formula  space group  theory  remark  total magnetic moment per atom [μB per atom]
Sc2GeS3  P-3m1  DFT-r2SCAN  -  0.00
Al5NiMg  Pmmn  DFT-r2SCAN  -  0.00
NiCoGe  P6_3/mmc  DFT-r2SCAN  -  0.00
MnTiH  Pmma  DFT-r2SCAN  -  0.44
Hf3In2Ga  Pmm2  DFT-r2SCAN  -  0.00
La4Zn5P  P21/m  DFT-r2SCAN  -  0.00
PtNi2F6  P4_2/mnm  r2SCAN+U  -  0.00
GeAs2S5  P-1  r2SCAN+rVV10  -  0.00
BeMg2B2C3  Amm2  r2SCAN+rVV10  -  0.00
Ag3PtSbTe4  Pc  r2SCAN+rVV10  -  0.00
Nb4Ge3  P-3m1  DFT-r2SCAN  -  0.00
AlZr2Sb2  P-4c2  r2SCAN+rVV10  -  0.00
VFe4Se5  P4/n  r2SCAN+rVV10  -  0.00
Cs4Mn3AsF15  P4/nmm  r2SCAN+U  -  0.00
Ba2Ag2PbBi2Te4  R-3m  r2SCANh  -  0.00
VKH3  Pm-3m  r2SCAN+rVV10  -  0.00
TaAl2CaS6  P-1  DFT-r2SCAN  -  0.00
VTiNd2O6  P2_1/c  DFT-HSE06  4f moments left out  0.00
HfYGe2N5  Cmcm  DFT-r2SCAN  -  0.00
ZrCrCoO5  P4/nmm  r2SCAN+U  -  0.00
AlScCu2O4  C2/c  DFT-r2SCAN  -  0.00
SnGa2Fe  P4/mmm  DFT-r2SCAN  the magnetic order is undecided  0.60
Fe2Ga3Al5  Pbcm  DFT-r2SCAN  -  0.00
TiAlS3  C2/m  r2SCAN+rVV10  the magnetic order is undecided  0.07
TiPb2O6  P321  r2SCAN+rVV10  -  0.00
AlAu5Li2  Pbam  DFT-r2SCAN  -  0.00
NbSc3N4  R-3m  DFT-r2SCAN  -  0.00
Mn2Lu3Si3  Cmcm  DFT-r2SCAN  -  0.00
Mn2Sr4NCl9  I-42m  r2SCAN+U+rVV10  -  0.00
GdCd4O10B3  Cm  DFT-r2SCAN  -  0.00
RuLaH6  P2/c  DFT-r2SCAN  -  0.00
ordered Zr0.5Ti1.5NbMn6  P-62m  DFT-r2SCAN  -  0.00